With DD-r2SCANH with spin-orbit coupling, we obtain for Se4TeZn5 [I-4m2] a calculated energy gap of 2.20 eV. Calculations on CuK2P [Cmcm] with DFT (r2SCAN) yield a bulk modulus B of 26 GPa. With DFT (PBEsol), we obtain for AuGa2Zr [P4/mmm] a magnetic moment of 0.00 μ_B/atom. With DFT (r2SCAN), we obtain for a (201) slab of GaPdZr4 [P4/mcc] an E_surf of 1.87 J m⁻². With DFT (r2SCAN), we obtain for Pt2InBi [P-6m2] a calculated density of 13.75 g cm⁻³, an energy relative to competing phases of 10 meV per atom, an atomization energy per atom of 4.47 eV/atom and a density of states at the Fermi energy of 0.40 per eV per atom. Calculations on Ti4AlC3 [P63/mmc] with DFT-LDA yield a formation energy from the elements of -0.87 eV/atom. Calculations on BRh6Sc2 [Fm-3m] with r2SCAN+rVV10 yield a calculated density of 9.53 g cm⁻³, an energy relative to competing phases of -77 meV per atom, an atomization energy per atom of 6.32 eV/atom and a density of states at the Fermi energy of 0.58 per eV per atom. Calculations on Hf2Ga [I4/mcm] with r2SCAN+rVV10 yield a modulus of elasticity in shear of 75 GPa and a tensile modulus of 188 GPa.